Calculated properties

compound & symmetry & method & remark & elastic constant C11 [GPa] & elastic constant C12 [GPa] & elastic constant C13 [GPa] & elastic constant C33 [GPa] & elastic constant C44 [GPa] \\
\hline
GaYRb₂Br₆ & R3̄ & PET-OMAD-S (machine-learned potential) & doubtful: the cell is unstable against strain in DFT & 25.38 & 17.84 & 11.08 & 15.94 & -8.25 \\
In2B3N5 & I-4m2 & DFT-PBEsol & doubtful: the cell is unstable against strain in DFT & 473.4 & 75.56 & 157.4 & 497.1 & -47.04 \\
TaLaAs & P4/nmm & hybrid DFT (HSE06) & - & 129.6 & 145.5 & 51.62 & 125.2 & 55.35 \\
Ti2N & R-3m & hybrid DFT (HSE06) & doubtful: the cell is unstable against strain in DFT & 362.8 & 117.5 & 91.94 & 345.1 & -13.35 \\